Simulation summary

At the rev-vdW-DF2 level, Br substituting for one Ru atom at a depth of 1.3 Å in Al-terminated RuAl(100) (remark: metastable, as the impurity lies over 1 eV lower away from the site) shows a vertical position of Br above the clean surface's outermost atoms of -1.49 angstrom, a Br displacement from the ideal lattice site of 0.47 angstrom, a distance between Br and the closest Al atom of 2.49 angstrom, a distance between Br and the closest Ru atom of 2.59 angstrom, a net charge on bromine (Bader partitioning) of -0.80 e and a largest shift in a host atom's position of 0.50 angstrom.
At the rev-vdW-DF2 level, substitutional Br at a top-layer Si site of the Si-terminated C54-TiSi2(111) surface (Br relaxes to an off-site position, axes chosen so that a < b < c) (remark: the clean surface is partly reconstructed) shows a vertical position of Br above the clean surface's outermost atoms of 0.65 angstrom, a Br displacement from the ideal lattice site of 1.11 angstrom, a distance between Br and the closest Ti atom of 2.75 angstrom, a distance between Br and the closest Si atom of 3.13 angstrom, a net charge on bromine (Bader partitioning) of -0.61 e and a largest shift in a host atom's position of 0.22 angstrom.